Computed values

compound	symmetry	case	functional	remark	result
V3Te4	No. 12	-	r2SCAN meta-GGA	-	magnetic moment 1.00 μ_B/atom
Cu2ZnSiTe2S2	No. 42	-	r2SCAN meta-GGA	-	stiffness matrix element C11 106 GPa; stiffness matrix element C12 29.1 GPa; stiffness matrix element C13 54.6 GPa; stiffness matrix element C22 131 GPa; stiffness matrix element C23 51.9 GPa; stiffness matrix element C33 94.6 GPa
BaAl4O7	No. 62	negative charge carriers (e⁻)	r2SCAN + spin-orbit coupling	-	Seebeck coefficient α for a doping density of 1e+18/cm³ at 900 K -528 μV/K; Seebeck coefficient α for a doping density of 1e+19/cm³ at 900 K -332 μV/K; Seebeck coefficient α for a doping density of 1e+20/cm³ at 900 K -151 μV/K
Ba3Al10TiO20	C2/m	at 300 K	r2SCAN meta-GGA	-	intragrain lattice thermal conductivity along a for a grain size of 100 nm 2.9 W/mK; intragrain lattice thermal conductivity along b for a grain size of 100 nm 2.4 W/mK; κL along c in a single 100 nm grain 3.4 W/mK
Sr3BiO6	No. 148	-	r2SCAN meta-GGA	-	percent expansion of the a axis for 1% volume expansion 0.29; Δc/c0 in percent at a ΔV/V0 of 1% 0.41
gallium(III) sulfide	No. 8	negative charge carriers (e⁻)	r2SCAN + spin-orbit coupling	-	Seebeck coefficient α for a doping density of 1e+18/cm³ at 600 K -555 μV/K; Seebeck coefficient α for a doping density of 1e+19/cm³ at 600 K -362 μV/K; Seebeck coefficient α for a doping density of 1e+20/cm³ at 600 K -196 μV/K; Seebeck coefficient α for a doping density of 1e+21/cm³ at 600 K -72 μV/K
YBiO4	No. 15	hole carriers	r2SCAN + spin-orbit coupling	The undoped crystal's own electrons and holes change the coefficient by 10 μV/K or more up to 10¹⁸ per cm³ at 900 K, and the second set's often at heavier doping and lower temperature too. Those values hang on the gap, and on giving electrons and holes the same relaxation time. r2SCAN usually makes a gap too narrow. HSE06 gives these bands a gap of 2.27 eV	Seebeck coefficient α for a doping density of 1e+18/cm³ at 900 K 741 μV/K; Seebeck coefficient α for a doping density of 1e+19/cm³ at 900 K 632 μV/K; Seebeck coefficient α for a doping density of 1e+20/cm³ at 900 K 436 μV/K; Seebeck coefficient α for a doping density of 1e+21/cm³ at 900 K 243 μV/K
YIrSn	Pnma	-	r2SCAN meta-GGA	-	mean on-site interatomic force constant (IFC) for Y 99 N/m; mean on-site interatomic force constant (IFC) for Ir 129 N/m; mean on-site interatomic force constant (IFC) for Sn 158 N/m
lithium barium fluoride	No. 221	-	r2SCAN meta-GGA	-	highest polar LO phonon frequency 501 1/cm
Ni2In-type rubidium sulfide	-	-	HSE06 hybrid DFT	-	electronic contribution to the dielectric constant 3.50; optical index n 1.87; birefringence 0.044; below-bandgap Fresnel reflectance 0.092; αe 10.3 Å³ per formula unit
Mg3In2F8	No. 12	-	r2SCAN+rVV10	-	mean on-site interatomic force constant (IFC) for Mg 211 N/m; mean on-site interatomic force constant (IFC) for In 56 N/m; mean on-site interatomic force constant (IFC) for F 109 N/m
lutetium oxide	No. 167	hole carriers	r2SCAN + spin-orbit coupling	-	Seebeck coefficient α for a doping density of 1e+18/cm³ at 900 K 850 μV/K; Seebeck coefficient α for a doping density of 1e+19/cm³ at 900 K 652 μV/K; Seebeck coefficient α for a doping density of 1e+20/cm³ at 900 K 454 μV/K; Seebeck coefficient α for a doping density of 1e+21/cm³ at 900 K 260 μV/K
Zr3WN6	No. 36	negative charge carriers (e⁻)	HSE06 + spin-orbit coupling	-	Seebeck coefficient α for a doping density of 1e+18/cm³ at 300 K -558 μV/K; Seebeck coefficient α for a doping density of 1e+19/cm³ at 300 K -361 μV/K; Seebeck coefficient α for a doping density of 1e+20/cm³ at 300 K -177 μV/K; Seebeck coefficient α for a doping density of 1e+21/cm³ at 300 K -61 μV/K
SrZrTeO6	No. 149	-	r2SCAN meta-GGA	-	frequency of the most intense Raman mode 688 1/cm; percentage of the total Raman spectral area in the strongest line 41; Raman efficiency of the strongest peak 200 ×10⁻⁹ per cm per sr; Raman efficiency summed over all modes 480 ×10⁻⁹ per cm per sr; isotropic average of the electronic dielectric tensor 3.41
ScAl2CON	No. 166	at 300 kelvin	r2SCAN meta-GGA	-	intragrain lattice thermal conductivity along a for a grain size of 100 nm 18 W/mK; intragrain lattice thermal conductivity along b for a grain size of 100 nm 18 W/mK; κL along c in a single 100 nm grain 8.2 W/mK
ZrGeTeSe3	No. 36	negative charge carriers (e⁻)	HSE06 + spin-orbit coupling	-	maximum PF/τ at 300 K 7.9 ×10¹⁰ W/(m K² s); maximum PF/τ at 600 K 20 ×10¹⁰ W/(m K² s); maximum PF/τ at 900 K 30 ×10¹⁰ W/(m K² s)
ZrGeSe3S	Cmc21	at 300 K	r2SCAN+rVV10	-	upper cut-off frequency enclosing 50% of the integrated spectral thermal conductivity κ(ω) 51 1/cm; upper cut-off frequency enclosing 90% of the integrated spectral thermal conductivity κ(ω) 106 1/cm
zinc metatitanate	No. 36	-	r2SCAN meta-GGA	-	Fröhlich effective mass for holes 2.1 mₑ; electron effective mass in the Fröhlich model 4.0 mₑ
PbAs2O6	No. 162	-	r2SCAN meta-GGA	-	Pb phonon band center 69 1/cm; As phonon band center 313 1/cm; O phonon band center 492 1/cm
MgPtF6	No. 148	-	r2SCAN meta-GGA	-	conduction-band Fröhlich electron–phonon coupling constant 5.57; valence-band Fröhlich constant 5.55; effective longitudinal optical phonon frequency 64 meV
wurtzite ZnS	P63mc	-	r2SCAN meta-GGA	-	1D u_rms(Zn) at 0 K 0.047 Å; 1D u_rms(S) at 0 K 0.049 Å
InAlO3	Pnma	-	r2SCAN meta-GGA	-	conduction-band Fröhlich electron–phonon coupling constant 1.56; Eb (electron polaron) 112 meV; electron polaron mass 0.40 mₑ; effective longitudinal optical phonon frequency 70 meV
BaInTaO5	No. 15	hole carriers	r2SCAN + spin-orbit coupling	-	maximum PF/τ at 300 K 11 ×10¹⁰ W/(m K² s); maximum PF/τ at 600 K 17 ×10¹⁰ W/(m K² s); maximum PF/τ at 900 K 19 ×10¹⁰ W/(m K² s)
B1 barium selenide	-	-	r2SCAN+rVV10	-	Ba phonon band center 87 1/cm; Se phonon band center 109 1/cm
Ba3Sc2O5Se	No. 123	-	r2SCAN meta-GGA	-	1D u_rms(Ba) at 298 K 0.089 Å; 1D u_rms(Sc) at 298 K 0.070 Å; 1D u_rms(O) at 298 K 0.096 Å; 1D u_rms(Se) at 298 K 0.107 Å
CuAuGa2O4	No. 187	-	r2SCAN meta-GGA	-	low-frequency dielectric constant 10.9
Sr3GeO5	P4/ncc	holes	r2SCAN + spin-orbit coupling	-	Seebeck coefficient α for a doping density of 1e+18/cm³ at 600 K 854 μV/K; Seebeck coefficient α for a doping density of 1e+19/cm³ at 600 K 656 μV/K; Seebeck coefficient α for a doping density of 1e+20/cm³ at 600 K 457 μV/K; Seebeck coefficient α for a doping density of 1e+21/cm³ at 600 K 257 μV/K
potassium peroxide	No. 64	-	r2SCAN meta-GGA	-	K rms displacement from equilibrium along a, ⟨u_a²⟩^(1/2), at 298 K 0.125 Å; rms displacement of K along the b axis at 298 K 0.123 Å; square root of the c-axis mean-square displacement (MSD) of K at 298 K 0.129 Å; O rms displacement from equilibrium along a, ⟨u_a²⟩^(1/2), at 298 K 0.130 Å; rms displacement of O along the b axis at 298 K 0.114 Å; square root of the c-axis mean-square displacement (MSD) of O at 298 K 0.119 Å
Ca3Mo2O7	Cc	at 600 K	r2SCAN+U	-	κ_lat 2.9 W/mK; monoisotopic lattice thermal conductivity 2.9 W/mK; lattice thermal conductivity of a polycrystal with 100 nm grains 2.4 W/mK; lattice thermal diffusivity αL 0.93 mm²/s; heat capacity at constant volume (Cv) 3.06 MJ/(m³ K); heat-capacity-weighted phonon–phonon linewidth in per cent of frequency 4.2
WMoTe3Se	P-6m2	at 300 K	r2SCAN+rVV10	-	median mean free path of heat carriers 120 nm; median speed of heat-carrying phonons 2.2 km/s; median phonon scattering time for heat-carrying modes 47 ps
InCrSbO6	No. 102	-	HSE06 hybrid DFT	-	electronic contribution to the dielectric constant 5.25; optical index n 2.29; birefringence 0.027; below-bandgap Fresnel reflectance 0.154; αe 14.2 Å³ per formula unit
half-Heusler ZrPdSn	-	negative charge carriers (e⁻)	r2SCAN + spin-orbit coupling	The undoped crystal's own electrons and holes change the coefficient by 10 μV/K or more up to 10¹⁸ per cm³ at 600 K and up to 10¹⁹ at 900 K, and the second set's often at heavier doping and lower temperature too. Those values hang on the gap, and on giving electrons and holes the same relaxation time. HSE06 gives these bands a gap of 0.63 eV	Seebeck coefficient α for a doping density of 1e+18/cm³ at 900 K -108 μV/K; Seebeck coefficient α for a doping density of 1e+19/cm³ at 900 K -250 μV/K; Seebeck coefficient α for a doping density of 1e+20/cm³ at 900 K -291 μV/K; Seebeck coefficient α for a doping density of 1e+21/cm³ at 900 K -124 μV/K